Simulation summary

Compound & Symmetry & Case & Theory & Remark & Result \\
\hline
Y$_5$Si$_2$Te$_2$ & #64 & - & r2SCAN & - & T$_{Curie}$ 106 K; mean-field transition temperature T$_{MF}$ 163 K; θ$_{CW}$ 163 K \\
rhombohedral perovskite lanthanum aluminum oxide & - & Sr incorporated on the La sublattice paired with Sr incorporated on the La sublattice (Sr$_{\mathrm{La}}$–Sr$_{\mathrm{La}}$) & HSE06 & the host may rearrange around Sr_La–Sr_La(+2); shallow levels aren't counted & most positive stable charge state 2 e \\